crystal  system  theory  remark  ground-state QTAIM charge of O [e]  Bader charge on core-ionised O, counting the hole's positive charge [e]  range of initial-state O 1s core-level shifts among like atoms (max − min) [eV]
α-quartz SiO2(10-10) with 7.6 vicinal silanols per nm²  surface O atom (bonded to H and Si, and to Hf of the adsorbate; donating an H bond to Cl; level with the adsorbate-free surface's top heavy atom; one of 2 alike) beside the adsorbed product of the step O-H* + HfCl4 → O-HfCl3* + HCl, coverage 0.76 per nm²  r2SCAN on r2SCAN+rVV10 geometries  the product may have lower forms  -1.48  -0.90  0.07